Simulation summary

cubic Cu3Li in Pm-3m / SevenNet-0 (machine-learned potential) / K_0 124 GPa